1. β-ZrF4 (100) surface, reaction Zr(NMe2)* + F* + HNMe2(g) → Zr(NMe2)2* + HF(g) at a top Zr atom (originally bonded to 6 F), 1.54 nm² cell: RPBE//r²SCAN+rVV10 (remark: not checked against measurements; a state may be metastable) reaction energy ΔE for taking up the ligand 1.87 eV
2. polar orthorhombic (Pca21) ZrO2 with Ca on 3.12% of the cation sites and compensating vacancies on 1.56% of the O sites, clamped to the polar phase's (111) plane at -2% biaxial strain, in its own lowest orientation, one quasi-random Zr31CaO63 cell: r2SCAN meta-GGA (remark: not checked against measurements) relative energy with respect to the ferroelectric Pca2_1 film 0.0 meV per formula unit
3. a-Al2O3/β-Ga2O3(-201), O atom (bonded to 3 Ga at 1.83 to 1.95 Å; 2.9 Å from the defect's centre; 3.5 Å into the β-Ga2O3 from the interface) at an O vacancy with added H (charge +1; 1.0 Å into the β-Ga2O3 from the interface) in a stack: PBEsol ΔSCF on HSE06 geometries (remark: atoms' shifts narrowly missed their lab check; one small model of the interface; the glass has partly ordered) defect-induced shift in the O 1s binding energy of the same atom 0.35 eV, O 1s core-level shift in the initial-state approximation, with respect to the same atom in the absence of the defect 0.36 eV, final-state contribution to the O 1s core-level shift relative to the same atom without the defect -0.01 eV
4. ligand redistribution RhCl(CO)2(g) + Al(C2H5)3(g) → Rh(C2H5)(CO)2(g) + Al(C2H5)2Cl(g): collision theory for hard spheres 5 Å across (remark: not checked against measurements; no saddle was found, and the real rate may be far lower) log10 k_∞ at 100 °C (upper limit, k_∞ in cm³ molecule⁻¹ s⁻¹) -9.6, log10 k_∞ at 200 °C (upper limit, k_∞ in cm³ molecule⁻¹ s⁻¹) -9.5, log10 k_∞ at 300 °C (upper limit, k_∞ in cm³ molecule⁻¹ s⁻¹) -9.5, log10 k_∞ at 400 °C (upper limit, k_∞ in cm³ molecule⁻¹ s⁻¹) -9.5
5. ruthenium (space group P6_3/mmc, No. 194), freestanding 0.27 nm thick membrane with (11-20) surface orientation, made, 2 atomic layers, 300 K, current along [1-100]: RPBE on rescaled r²SCAN geometries (remark: not checked against measurements; functionals differ widely on its moments) ballistic-limit G/W 3.77 G₀/nm, G_ballistic/A 1.07 ×10¹⁵ S/m², bulk-normalized ballistic conductance per area 0.773, σ/σ_bulk (same constant τ) 0.319, relative contribution of the majority spin channel to the total ballistic conductance 35 %
6. six-coordinate site of α-AlF3(01-12), ligand transfer F* + AlCl(CH3)2 → Cl* + AlF(CH3)2, which hands Cl to a top Al atom (originally bonded to 6 F), 1.92 nm² cell: HSE06-D3(BJ)//r²SCAN+rVV10 (remark: not checked against measurements) pre-reaction adsorption energy, negative for a bound state -2.25 eV, energy of reaction between the separated reactants and the separated products 0.10 eV, ΔE from separated reactants to adsorbed products, prior to desorption -2.61 eV, ΔE_des of the gaseous product 2.71 eV
7. antiparallel stack of one upper Bi2Se3 layer and one lower InSe layer with the AbbA AcBaC stacking pattern, sites lettered from the bottom, anions in capitals, strained to a common lattice: optB86b-vdW (remark: not checked against measurements) electrostatic potential jump from the vacuum below to the vacuum above -38.6 mV
8. α-GeSe (space group Pnma), Ta on Ge's site: HSE06 hybrid DFT (remark: spin-orbit coupling matters here, and is left out; less sure for a partly filled d or f shell; a charge may not be stable) double acceptor level (-/2-) above E_v 1.34 eV, double acceptor level (-/2-) below E_c 0.03 eV